DFT results

* second transition state in the aqueous cleavage of the Sn-O bond of Sn(OH)3-OIn(OH)2(H2O) (a cluster model of an oxide of In, Ga, Zn or Sn, such as IGZO or ITO) by HF2⁻, 3 further explicit waters, etchant at 1 mol/L, a path on which the metal first binds the new group; at this point: Sn-F forms: ωB97M-V/SMD//B3LYP-D4 Wiberg bond order (WBO) of the tin–oxygen bond to the leaving group 0.51